- surface reaction SiH3CH3* → SiH2CH3* + H* on silicon-terminated NiSi2(111) precovered with 7.8 CO/nm², supercell area of 1.15 nm²: rev-vdW-DF2 (remark: the layer has a lower arrangement that the search missed; the surface itself rearranges; the layer is metastable) stretched Si-H bond length in the TS geometry (bond breaking) 1.71 angstrom, ν_imag of the transition state (magnitude, slab frozen) 284 cm-1, q_ads(TS), net Bader charge -0.09 e, zero-point energy contribution to the forward activation barrier -0.06 eV
- carbon on the oxygen site near the interface of a-HfO2 on a-InGa3Zn2O8, 6.8 Å deep in a-InGa3Zn2O8, measured from interface 2: TASK (remark: one site in one model; a metastable level in HSE06; the glass itself may hold the carrier; the same calculation in HSE06 missed its lab check) (0/-1) charge transition level above the VBM of amorphous InGa3Zn2O8 2.21 eV
- orthorhombic TiSi2 in No. 70, K atom occupying a Si lattice site (K_Si): optB86b-vdW on r2SCAN geometries (remark: not checked against measurements) dissolution energy of K with elemental bulk K and Si as reference states 5.19 eV
- a-InGaZnO (In:Ga:Zn = 2:1:2), O atom (bonded to 2 In and 1 Zn; to 2 In, 1 Ga and 1 Zn without the defect; 3.11 Å from the defect) at interstitial H (charge -1; as H on metal; nearest metals Ga at 1.6 Å, Ga at 1.9 Å, Zn at 3.1 Å, In at 3.1 Å and Ga at 3.4 Å): LAK on r2SCAN geometries (remark: such values missed their lab check; a learned potential made the glass; usually not the lowest form at this charge; includes a lasting rearrangement of the glass) NQCC C_Q for ¹⁷O 4.28 MHz
- hexagonal Ru in No. 194, free-standing 2.99 nm thick (0001) film, 14 atomic planes, ordered array of 7.9 F adatoms per nm² on the upper surface, at 300 K, current flow in the [11-20] direction: PBEsol on rescaled r2SCAN geometries (remark: not checked against measurements) width-normalized ballistic conductance 52.2 G₀/nm, G_ballistic/A 1.36 ×10¹⁵ S/m², ballistic conductance per unit area normalised by its bulk value 0.927, σ/σ_bulk (same constant τ) 0.749, G_bal/G_bal,clean along the same crystal direction 0.901
- the aqueous cleavage of the Si-O bond of Si(GeH3)3-OH (a cluster model of SiGe) by HF, 3 further explicit waters, etchant at 1 mol/L, associative path: ωB97M-V/C-PCM//B3LYP-D4 (remark: this method missed its lab check) effective activation Gibbs energy at 25 °C (maximum rise above the lowest preceding minimum, reactants included) 70.7 kJ/mol, log₁₀(k_TST/s⁻¹) per bond (25 °C, [etchant] = 1 M) 0.4
- amorphous phase of InGaZnO4, one N2 molecule, deepest energy well in a single cell, centered 2.06 Å from the closest atom of the undisturbed matrix, with a closest contact of 2.29 Å between N and Zn: PBE0-D3(BJ) on r2SCAN+rVV10 geometries (remark: not checked against measurements; a learned potential made the glass; bonds of the glass change) dissolution energy (referenced to the free gas, negative if favorable) 1.68 eV
- α-cristobalite SiO2(101) with 4.9 single silanols per nm², reaction O-Ge(OMe)3* + Se(SiMe3)2 → O-Ge(OMe)2(Se(SiMe3))* + SiMe3(OMe) (ligand swap with a co-reactant; following O-H* + Ge(OMe)4 → O-Ge(OMe)3* + MeOH; the grafted Ge is bonded to one O of the surface), 1.63 nm² cell: r2SCAN+rVV10 (remark: not checked against measurements) Ea (from the adsorbed state) 0.77 eV, ΔETS (vs. separated reactants) 0.11 eV, reverse barrier from the adsorbed products 1.59 eV, effective activation barrier E_eff (maximum height of any state above any preceding state, desorption included) 0.77 eV
- non-crystalline Ga-Zn oxide of metal composition Ga:Zn = 1:2, O atom (bonded to 3 Zn; 2.99 Å from the defect) at an O vacancy (charge +2; the missing O was bonded to 1 Ga and 3 Zn; nearest metals Zn at 2.1 Å, Zn at 2.3 Å, Zn at 2.5 Å, Ga at 3.1 Å and Zn at 3.3 Å): HSE06 on r2SCAN geometries (remark: such values missed their lab check; a learned potential made the glass; includes a lasting rearrangement of the glass) NQCC C_Q for ¹⁷O 6.19 MHz
- a-InGaZnO (In:Ga:Zn = 2:1:1), O atom (bonded to 2 In and 1 Ga; 2.74 Å from the defect) at an O vacancy with one H 3.1 Å away (charge -1; as H on metal; the missing O was bonded to 1 Ga and 2 Zn; the metals nearest to the vacant site are Zn at 1.6 Å, Ga at 1.6 Å, Zn at 2.2 Å, Zn at 2.6 Å and In at 3.3 Å): r2SCAN (remark: not checked against measurements; a learned potential made the glass; the structure isn't a minimum in HSE06; it may ionize in a larger cell; metals trap two of the electrons, and in HSE06 such forms are almost never as stable as charge +1; without the cell's charged background, about 0.2 eV higher per unit of positive charge; with the core hole its sign may differ) initial-state oxygen 1s core-electron binding energy minus its mean value in the film without defects -0.19 eV, O 1s binding energy shift in the initial-state approximation, relative to the same atom without the defect -0.04 eV
- non-crystalline In-Zn oxide of metal composition In:Zn = 5:1, In atom (bonded to 6 O; 3.29 Å from the defect) at interstitial H (charge -1; as H on metal; nearest metals In at 1.9 Å, In at 2.0 Å, In at 2.8 Å, Zn at 3.0 Å and In at 3.2 Å): HSE06 on r2SCAN geometries (remark: such values missed their lab check, which had only other elements; a learned potential made the glass; usually not the lowest form at this charge; includes a lasting rearrangement of the glass) ¹¹⁵In quadrupolar coupling constant C_Q -142 MHz
- pristine Al(111), ordered monolayer of the carboxylic acid C11H5F17O2 (R-COOH → RCOO* + ½ H2, R = 1H,1H,2H,2H-perfluorodecyl), molecules packed at 2.9 per nm², 1 to a cell: r2SCAN+rVV10 on rev-vdW-DF2 geometries (remark: this kind of calculation missed its lab check; such changes were mostly too negative; a thicker slab binds a little more weakly) work-function modification Δϕ due to the coating 0.20 eV
- amorphous Si3N4 with 4.3 NH2 and 4.3 NH per nm², etch step (*N)2SiF2 + HCl(g) → (*N)SiClF2 + *NH (HCl breaking the Si-N back bond; once the site has reacted with 1 HF), at the Si that starts bonded to F at 1.59, F at 1.60, N at 1.71 and N at 1.73 Å, whose 1.71 Å bond breaks, 1.16 nm² cell: RPBE//r2SCAN+rVV10 (remark: r2SCAN+rVV10 missed its lab check on barriers; a higher saddle may lie on the way; its edge-sharing tetrahedra may be unusually reactive; one patch of a glass that a learned potential made; one site of one small amorphous model; the saddle covers only a later part of the step; the saddle covers only part of the step; the saddle may be that of another motion; the surface is metastable, as it has a lower form) energy barrier for the reverse reaction 0.88 eV
- the reaction SiCl4* → SiCl3* + Cl* on Co/Si-terminated CoSi(100) precovered with 1.3 iPr-amd per nm², 1.56 nm² cell, iPr-amd: N,N'-diisopropylacetamidinate: harmonic transition-state theory on optB88-vdW//rev-vdW-DF2 (remark: the same calculation in rev-vdW-DF2 missed its lab check on clean surfaces' barriers; DFT didn't follow the whole path; may be too fast, as any rise to the separated fragments isn't counted) log10 of the rate constant of the forward reaction in s⁻¹ at 200 °C 7.1, log10 of the rate constant of the forward reaction in s⁻¹ at 300 °C 8.0, log10 of the rate constant of the forward reaction in s⁻¹ at 400 °C 8.7
- bare Rh(111) surface, reaction Cl* + AlMe2* → AlMe2Cl (ligand's removal by a reducing agent's fragment; following AlMe2Cl → AlMe2* + Cl*; the grafted Al is bonded to three Rh of the surface), 0.99 nm² supercell: RPBE//r2SCAN+rVV10 (remark: not checked against measurements; its electronic state is in doubt; r2SCAN+rVV10's magnetism here may be an artefact) E_act 0.20 eV, reverse barrier from the adsorbed products 0.17 eV, ΔE‡_overall, largest rise from any state to a subsequent one, desorption step included 0.78 eV
- wurtzite AlN in P63mc, Mg on Al's site next to Zr on Al's site, charge 0, atom: Mg with 4 N at 1.99 to 2.07 Å, part of the defect: PBEsol ΔSCF on r2SCAN geometries (remark: such values missed their lab check, which had only other elements; the frozen core may make Mg's shifts 10 to 20% too large) Mg 2p core-level binding energy shift relative to substitutional Mg on the Al site in charge state -1 0.58 eV
- hydroxylated w-ZnO(0001) with a bridging OH coverage of 5.6 nm⁻², O atom (bonded to H and C, and to Zn of the surface; donating an H bond to O) of intact adsorbed hexafluoroacetylacetone (enol), coverage 0.92 × 10¹⁴ cm⁻²: r2SCAN+rVV10 (remark: the slab has an unscreened polarization field; a bond of the surface opens) bond length d(O-H) 0.99 angstrom, bond length d(O-C) 1.47 angstrom, adsorbate–surface O–Zn bond length 2.18 angstrom, length of the hydrogen bond donated to oxygen, measured between H and the acceptor 1.96 angstrom, vertical position with respect to the top non-H surface atom prior to adsorption 0.4 angstrom
- fluorinated (-111) facet of m-HfO2 carrying 18.3 F per nm², one impact of a neutral 25 eV Ne atom, 0° incidence (along the normal), aimed 0.1 Å from the top Hf atom, passing an F 1.8 Å above the top at 0.54 Å and an Hf at the top at 0.10 Å, slab temperature 0 K, depths from the uppermost host atom, positive into the slab: r2SCAN molecular dynamics (remark: one trajectory, not a mean) projectile nearest-neighbour distance after 33.5 fs 2.15 angstrom, projectile nearest-neighbour distance after 43 fs 1.87 angstrom, projectile nearest-neighbour distance after 62.9 fs 2.11 angstrom, projectile nearest-neighbour distance after 92.2 fs 2.26 angstrom, projectile nearest-neighbour distance after 121.9 fs 2.41 angstrom, projectile nearest-neighbour distance after 141.5 fs 3.10 angstrom
- α-GaN, Mn–vacancy defect pair (Mn_Ga–V_Ga), charge -3, spin 2, about Cs symmetry, nucleus: Ga with 4 N at 1.92 to 1.96 Å, 3.24 Å from the atom with the most spin, mean of 2 alike: HSE06 (remark: may be spin-contaminated; the isotropic part lacks core polarization) ⁶⁹Ga A-tensor eigenvalue of least magnitude 9.67 MHz, intermediate-magnitude principal value of the ⁶⁹Ga hyperfine tensor 10.4 MHz, ⁶⁹Ga principal hyperfine coupling constant (largest in magnitude) 11.9 MHz
- aqueous [Ta(C3H2O4)(C3H3O4)(OH)3]⁻, distorted octahedral, singlet, ligand bound by 3 carboxyl O, protonated at carboxyl O; ligand, in any protonation state: malonate: ωB97M-V/SMD//B3LYP-D4 with no outer waters min. Wiberg BO for Ta–O(carboxyl) 0.37, max WBI(Ta–O_carboxyl) 0.58, lowest Wiberg index between tantalum and a hydroxo ligand 0.96, largest Wiberg index between tantalum and any coordinated OH⁻ 0.98
- an adatom of H on free-standing monolayer TiS3: rev-vdW-DF2 (remark: depends on the cell's size; a carrier spreads over the cell; the same atoms are lower as another defect; such values missed their lab check) transition level ε(+/0) measured from the VBM 0.02 eV, transition level ε(+/0) measured down from the CBM 0.27 eV, (+1/0) charge transition level relative to the vacuum level -5.56 eV
- hydroxylated hexagonal La2O3(0001) surface with 10.0 OH/nm², reaction O-H* + O-Zr(C5H5)(NMe2)2* → (O)2Zr(C5H5)(NMe2)* + HNMe2 (later ligand exchange; following O-H* + ZrCp(NMe2)3 → O-Zr(C5H5)(NMe2)2* + HNMe2; the grafted Zr is bonded to one O and one OH of the surface), 1.20 nm² supercell: HSE06-D3(BJ)//r2SCAN+rVV10 (remark: r2SCAN+rVV10 missed its lab check on barriers; may be largely strain; other bonds change too) activation barrier relative to the start of the reaction pathway 0.27 eV, reverse barrier from the adsorbed products 0.41 eV
- polar orthorhombic (Pca21) Hf0.5Zr0.5O2 with Sn on 6.25% of the cation sites, (111) film at +2% biaxial strain, one quasi-random Hf15Zr15Sn2O64 cell, uniform polarization reversal with the polar and spacer layers swapping roles: r2SCAN (remark: the same calculation in r2SCAN+rVV10 missed its lab check; another path to the same state is lower; real films switch at far lower fields) forward intrinsic coercive field (maximum-slope estimate from the switching path) 7.6 MV/cm, intrinsic Ec from the steepest slope of the path (backward) 7.8 MV/cm
- a-InGaZnO (In:Ga:Zn = 3:2:1), O atom (bonded to 3 In and 1 Ga; 2.52 Å from the defect) at interstitial H (charge -1; as H on metal; nearest metals Ga at 1.7 Å, In at 2.1 Å, In at 2.1 Å, In at 2.9 Å and Ga at 3.2 Å): HSE06 on r2SCAN geometries (remark: such values missed their lab check; a learned potential made the glass; usually not the lowest form at this charge) NQCC C_Q for ¹⁷O 2.40 MHz